crystal	symmetry	case	method	remark	result
ZrTiSi	I4/mmm, #139	-	BLYP	doubtful: it includes the strain energy of another functional's geometry	energy of formation -0.62 eV per atom
WV2S2Se4	P3m1	+3% shear strain between [11-20] and [1-100]	HSE06+D3(BJ)	-	net moment 0.22 μB per atom
MnPd3	P63/mmc	-	r2SCAN	-	density of states within about 0.2 eV of the Fermi level 0.744 states/eV per atom; shear modulus (Hill average) 45.83 GPa; Young's modulus (Hill average) 125.6 GPa; elastic constant C11 227.1 GPa; elastic constant C12 135.6 GPa; elastic constant C13 116.7 GPa
InAlTe2	R3m	-	TPSS	-	volume 28.6 Å³ per atom
C2H4N4	P21/c	-	r²SCAN+D3(BJ)	-	longest distance from H to its first shell of neighbours 1.040 Å
MgZn3S2Se2	Pmm2	-	r2SCAN	-	bulk modulus 67 GPa
BaNa2GeSSe3	Cm, #8	biaxially strained by +2% in the (001) plane, cell otherwise fixed	PBEsol	-	hole mass (harmonic mean over directions) 1.007 m_e; energy relative to the unstrained cell 3.040 meV/atom; mean in-plane stress, positive in tension 1.098 GPa
Cs2IrBr5	P4/mmm, #123	-	WC	-	density of states within about 0.2 eV of the Fermi level 1.035 states/eV per atom
Al4Pb	P-3m1	-	PBEsol	-	lowest optical phonon at the zone centre (negative if imaginary) 13.62 cm⁻¹
Ti3CrCN	Amm2, #38	parallel spins	LDA	-	net moment 0.04 μB per atom
C14H12Ag2F6N4S4	P-1	-	HSE06+D3(BJ)	doubtful: the cell isn't fully relaxed	volume 12.9 Å³ per atom
MgZn5S4Te2	R3	-	SCAN	-	computed smallest direct gap 1.871 eV
RbLi2BrCl2	Immm, #71	-	PBEsol	-	mean electron mass 0.39 electron masses
ScFeC2	Amm2, #38	-	PBEsol	-	Poisson's ratio (Hill average) 0.277; longitudinal speed of sound in a polycrystal 7.990 km/s; transverse speed of sound in a polycrystal 4.441 km/s; elastic Debye temperature 678.1 K
LaY3Si4	Cm, #8	44% unlike-species pairs, Cm ordering	r2SCAN	-	volume 22.8 Å³ per atom
HfFeSb	P63mc, #186	-	SevenNet-0 (machine-learned potential)	without LO-TO splitting	top optical phonon 205 cm⁻¹
Sc3Sn3Si2	P-62m, #189	+5.4% shear deformation between [1-100] and [11-20]	r2SCAN	-	density of states within about 0.2 eV of the Fermi level 0.445 states/eV per atom; energy relative to the unstrained cell 0.039 meV/atom; shear stress 0.538 GPa
Mg4Sn2STe5	P3m1	-	PBEsol	-	density 5.288 g/cm³; mean distance to the nearest neighbour 2.922 Å; lattice constant a 4.203 Å; lattice constant c 20.62 Å; mean distance from the Mg site to its 6 nearest neighbours 2.931 Å
Mn2CoInN	P4/mmm, #123	under biaxial strain of -1% in the (001) plane	PBEsol+DMFT	-	computed band gap 0.00 eV
Pb2Sn2SeS3	Cmmm	+1% uniaxial strain along [001], other dimensions held	r2SCAN	-	mean distance to the nearest neighbour 2.960 Å; shortest distance from Se to its first shell of neighbours 3.020 Å; longest distance from Se to its first shell of neighbours 3.021 Å
Ag6BiSbO8	R3	-	r2SCAN	-	density of states within about 0.4 eV of the Fermi level 0.367 states/eV per atom
NiRuF6	P312, #149	-	PBEsol	-	volume 11.4 Å³ per atom
Pb3SSeTe	P3m1, #156	-	r2SCAN	-	computed band gap 0.82 eV
Al3B3N3SbP2	P31m, #157	under biaxial strain of +0.75% in the (0001) plane	DD-r²SCANH	-	computed smallest direct gap 1.434 eV; median energy of the optical transitions 6.547 eV
NiPdZn10	Imm2, #44	-	HSE06	-	density of states within about 0.4 eV of the Fermi level 0.240 states/eV per atom
C2Si3	Imma, #74	4.5 GPa	r2SCAN	-	longest distance from Si to its first shell of neighbours 1.889 Å; change in volume -2.809 %
Ni3GeSi2	Pmm2, #25	-	PET-OMat-S (machine-learned potential)	doubtful	lowest optical phonon at the zone centre (negative if imaginary) 75.56 cm⁻¹
GeBi2Te4	R3m, #160	20% unlike-species pairs, R3m ordering	LDA	doubtful: it includes the strain energy of another functional's geometry	energy relative to the R-3m order with 40% unlike pairs 15.02 meV/atom
Fr2HfF6	P-3m1, #164	-	PET-MAD-S 1.6 (machine-learned potential)	-	shear modulus (Hill average) 9.23 GPa; Young's modulus (Hill average) 23.88 GPa; elastic constant C11 35.28 GPa; elastic constant C12 17.21 GPa; elastic constant C13 14.17 GPa; elastic constant C33 20.51 GPa
CdHg2Zn2S5	C2221, #20	-	PET-OMAD-S (machine-learned potential)	-	volume 22.6 Å³ per atom
NbNi5Mo6	Immm, #71	-	HSE06	doubtful: it includes the strain energy of another functional's geometry	energy of formation 0.35 eV per atom
Ti5V2	R-3m, #166	-	PET-OMat-S (machine-learned potential)	-	energy of formation 0.08 eV per atom